{"compound": "amorphous InGaO_x (In/Ga = 1/2)", "system": "Ga atom (bonded to 5 O at 1.85 to 2.06 Å) (the lower in coupling of 2 such), pristine, quenched model 5", "method": "HSE06 on r2SCAN geometries", "remark": "such values missed their lab check; a learned potential made the glass", "quadrupole coupling C_Q of ⁷¹Ga [MHz]": -22.0}
{"compound": "amorphous In-Ga-Zn oxide (In:Ga:Zn = 1:4:1)", "system": "Ga atom (bonded to 5 O; 3.87 Å from the defect) at an O vacancy holding two H (charge 0; as two H on metals; the missing O was bonded to 1 In, 1 Ga and 2 Zn; nearest metals Zn at 1.9 Å, Zn at 2.0 Å, In at 2.2 Å, Ga at 2.3 Å and Ga at 3.6 Å)", "method": "HSE06 on r2SCAN geometries", "remark": "such values missed their lab check; a learned potential made the glass; includes a lasting rearrangement of the glass", "quadrupole coupling C_Q of ⁷¹Ga [MHz]": 14.8}
{"compound": "amorphous InGaO_x (In/Ga = 1/5)", "system": "Ga atom (with a share of the trapped electrons; neighbours O at 1.91, 1.91 and 1.94 Å; nearest metal Ga at 2.49 Å; 2.48 Å from the defect) at an O vacancy holding one H (charge -1; as H on metal; the missing O was bonded to 3 Ga; nearest metals Ga at 1.6 Å, Ga at 1.8 Å, Ga at 2.5 Å, Ga at 3.4 Å and Ga at 3.6 Å)", "method": "LAK on r2SCAN geometries", "remark": "such values missed their lab check; a learned potential made the glass; metals trap two of the electrons, and in HSE06 such forms are almost never as stable as charge +1", "quadrupole coupling C_Q of ⁷¹Ga [MHz]": -23.4, "field-gradient asymmetry η": 0.70}
{"compound": "Ga₂O₃ (amorphous)", "system": "Ga atom (bonded to 4 O; 3.34 Å from the defect) at an O vacancy (charge 0; the missing O was bonded to 3 Ga; nearest metals Ga at 1.4 Å, Ga at 1.8 Å, Ga at 2.2 Å, Ga at 2.8 Å and Ga at 3.0 Å)", "method": "LAK on r2SCAN geometries", "remark": "such values missed their lab check; a learned potential made the glass; the sign means little, as η is near 1", "quadrupole coupling C_Q of ⁷¹Ga [MHz]": 17.4}
{"compound": "amorphous GaZnO_x (Ga/Zn = 5/1)", "system": "Ga atom (bonded to 4 O at 1.81 to 1.92 Å), pristine, quenched model 3", "method": "HSE06 on r2SCAN geometries", "remark": "such values missed their lab check; a learned potential made the glass", "quadrupole coupling C_Q of ⁷¹Ga [MHz]": 21.2}
{"compound": "amorphous GaZnO_x (Ga/Zn = 2/1)", "system": "Ga atom (neighbours O at 1.90, 1.98, 2.00 and 2.04 Å; H at 1.57 Å; nearest metal Ga at 2.89 Å; 1.57 Å from the defect) at interstitial H (charge -1; as H on metal; nearest metals Ga at 1.6 Å, Ga at 2.5 Å, Ga at 2.9 Å, Ga at 3.0 Å and Ga at 3.2 Å)", "method": "LAK on r2SCAN geometries", "remark": "such values missed their lab check; a learned potential made the glass; usually not the lowest form at this charge", "quadrupole coupling C_Q of ⁷¹Ga [MHz]": -33.5, "field-gradient asymmetry η": 0.81}
{"compound": "amorphous GaZnO_x (Ga/Zn = 1/5)", "system": "Ga atom (bonded to 4 O; 3.32 Å from the defect) at an O vacancy holding one H (charge -1; as H on metal; the missing O was bonded to 2 Ga and 1 Zn; nearest metals Ga at 1.6 Å, Zn at 2.0 Å, Ga at 2.9 Å, Zn at 3.0 Å and Zn at 3.3 Å)", "method": "LAK on r2SCAN geometries", "remark": "such values missed their lab check; a learned potential made the glass; metals trap two of the electrons, and in HSE06 such forms are almost never as stable as charge +1", "quadrupole coupling C_Q of ⁷¹Ga [MHz]": -19.1}
{"compound": "non-crystalline In–Ga–Zn oxide with [In]:[Ga]:[Zn] = 1:3:2", "system": "Ga atom (bonded to 4 O; 3.69 Å from the defect) at an O vacancy with one H 3.8 Å away (charge -1; as H on metal; the missing O was bonded to 3 Ga; the metals nearest to the vacant site are Ga at 1.4 Å, In at 2.1 Å, Zn at 2.4 Å, Ga at 3.3 Å and Ga at 3.4 Å)", "method": "HSE06 on r2SCAN geometries", "remark": "such values missed their lab check; a learned potential made the glass; metals trap two of the electrons, and in HSE06 such forms are almost never as stable as charge +1; the sign means little, as η is near 1", "quadrupole coupling C_Q of ⁷¹Ga [MHz]": -10.1}
{"compound": "non-crystalline In–Ga–Zn oxide with [In]:[Ga]:[Zn] = 2:3:1", "system": "Ga atom (bonded to 4 O; 3.37 Å from the defect) at an O vacancy with one H 3.0 Å away (charge -1; as H on metal; the missing O was bonded to 2 Ga and 1 Zn; the metals nearest to the vacant site are Zn at 1.8 Å, In at 2.0 Å, In at 2.5 Å, Ga at 3.3 Å and Ga at 3.5 Å)", "method": "HSE06 on r2SCAN geometries", "remark": "such values missed their lab check; a learned potential made the glass; metals trap two of the electrons, and in HSE06 such forms are almost never as stable as charge +1; includes a lasting rearrangement of the glass", "quadrupole coupling C_Q of ⁷¹Ga [MHz]": 13.2}
{"compound": "amorphous Ga-Zn oxide (Ga:Zn = 1:1)", "system": "Ga atom (bonded to 4 O at 1.82 to 1.92 Å), defect-free, quenched sample 6", "method": "r2SCAN meta-GGA", "remark": "such values missed their lab check; a learned potential made the glass", "quadrupole coupling C_Q of ⁷¹Ga [MHz]": -18.1, "field-gradient asymmetry η": 0.81}
{"compound": "amorphous In-Ga-Zn oxide (In:Ga:Zn = 1:2:1)", "system": "Ga atom (bonded to 4 O; 2.88 Å from the defect) at an O vacancy (charge +2; the missing O was bonded to 2 Ga and 1 Zn; nearest metals Ga at 2.5 Å, Zn at 2.7 Å, Ga at 2.7 Å, Ga at 2.9 Å and Ga at 3.1 Å)", "method": "HSE06 on r2SCAN geometries", "remark": "such values missed their lab check; a learned potential made the glass", "quadrupole coupling C_Q of ⁷¹Ga [MHz]": -10.9}
{"compound": "amorphous In-Ga oxide (In:Ga = 1:1)", "system": "Ga atom (bonded to 5 O; 3.42 Å from the defect) at an O vacancy holding two H (charge 0; as two H on metals; the missing O was bonded to 2 In and 2 Ga; nearest metals Ga at 2.2 Å, Ga at 2.2 Å, In at 2.3 Å, In at 2.8 Å and In at 3.4 Å)", "method": "HSE06 on r2SCAN geometries", "remark": "such values missed their lab check; a learned potential made the glass", "quadrupole coupling C_Q of ⁷¹Ga [MHz]": -15.5}
{"compound": "amorphous InGaZnO4", "system": "Ga atom (bonded to 5 O; 3.47 Å from the defect) at interstitial H (charge -1; as H on metal; nearest metals Zn at 1.6 Å, In at 1.9 Å, Zn at 2.5 Å, Ga at 3.5 Å and Ga at 3.5 Å)", "method": "LAK on r2SCAN geometries", "remark": "such values missed their lab check; a learned potential made the glass; usually not the lowest form at this charge", "quadrupole coupling C_Q of ⁷¹Ga [MHz]": 19.3}
{"compound": "amorphous In-Ga-Zn oxide (In:Ga:Zn = 1:1:4)", "system": "Ga atom (bonded to 4 O; 3.47 Å from the defect) at interstitial H (charge +1; as a hydroxyl; nearest metals Zn at 2.4 Å, Ga at 2.4 Å, Zn at 2.6 Å, In at 2.7 Å and Ga at 2.8 Å)", "method": "r2SCAN meta-GGA", "remark": "such values missed their lab check; a learned potential made the glass; includes a lasting rearrangement of the glass", "quadrupole coupling C_Q of ⁷¹Ga [MHz]": 16.5, "field-gradient asymmetry η": 0.40}
{"compound": "amorphous GaZnO_x (Ga/Zn = 1/2)", "system": "Ga atom (bonded to 5 O at 1.91 to 1.99 Å), pristine, quenched model 6", "method": "HSE06 on r2SCAN geometries", "remark": "such values missed their lab check; a learned potential made the glass", "quadrupole coupling C_Q of ⁷¹Ga [MHz]": 10.9}
{"compound": "non-crystalline In–Ga–Zn oxide with [In]:[Ga]:[Zn] = 1:3:6", "system": "Ga atom (with a share of the trapped electrons; neighbours O at 1.90, 1.94 and 1.99 Å; nearest metal Zn at 2.47 Å; 1.79 Å from the defect) at an O vacancy holding one H (charge -1; as H on metal; the missing O was bonded to 1 Ga and 3 Zn; nearest metals Zn at 1.7 Å, Ga at 1.8 Å, Zn at 2.1 Å, Zn at 2.1 Å and Ga at 3.4 Å)", "method": "r2SCAN meta-GGA", "remark": "such values missed their lab check; a learned potential made the glass; it may ionize in a larger cell; metals trap two of the electrons, and in HSE06 such forms are almost never as stable as charge +1", "quadrupole coupling C_Q of ⁷¹Ga [MHz]": -23.0, "field-gradient asymmetry η": 0.57}